Simulation summary

BEEF-vdW predicts that Cu3Sn4 (P-3m1) has a DOS within ~0.2 eV of E_F of 0.356 states/eV per atom.
r2SCAN+rVV10 gives CoNiSi₂ (Pmc2₁) a DOS within ~0.2 eV of E_F of 0.312 states/eV per atom.
r²SCAN predicts that MgZrPdAg (F-43m) has a DOS within ~0.2 eV of E_F of 0.731 states/eV per atom, a ⟨v_F⟩ of 4.289 10⁵ m/s, a Hill shear modulus of 32.85 GPa, an isotropic Young's modulus in the Voigt–Reuss–Hill (VRH) scheme of 90.04 GPa, a C11 of 146.3 GPa and a C12 of 100.5 GPa.
MS-B86bl predicts that AgInSb (I4mm) has a DOS within ~0.2 eV of E_F of 0.449 states/eV per atom and a ⟨v_F⟩ of 8.643 10⁵ m/s.
GGA-PBEsol gives Ni3AgCuGa3 (Pmm2) a DOS within ~0.2 eV of E_F of 0.487 states/eV per atom.
optB88-vdW gives B2 MgLa a DOS within ~0.2 eV of E_F of 0.975 states/eV per atom, a ⟨v_F⟩ of 3.779 10⁵ m/s and a Hill shear modulus of 20.35 GPa.
LDA predicts that Ti₃Co₂Al₃ (P-62m) has a DOS within ~0.2 eV of E_F of 0.531 states/eV per atom.
r²SCAN gives PdNi₂Au₂In (P3m1) (remark: doubtful: this method may have relaxed the cell to another structure than the given one) a DOS within ~0.2 eV of E_F of 0.672 states/eV per atom.
WC predicts that Ca3LaPd4 (P4/mmm) has a DOS within ~0.2 eV of E_F of 0.357 states/eV per atom.
r²SCAN gives RuIr₈ (I4/mmm) (+3% [100] uniaxial strain) a DOS within ~0.2 eV of E_F of 0.845 states/eV per atom, an E_strained − E_unstrained of 21.74 meV/atom and a uniaxial stress (tension positive) of 15.55 GPa.
r2SCAN+SOC gives V₂CrB₆ (P6/mmm) a DOS within ~0.2 eV of E_F of 0.391 states/eV per atom, a largest on-site spin moment of 1.869 μB and a maximum absolute site-resolved orbital moment m_orb of 0.012 μB.
AM05 gives MoCo3Si5 (I-4m2) a DOS within ~0.2 eV of E_F of 0.314 states/eV per atom.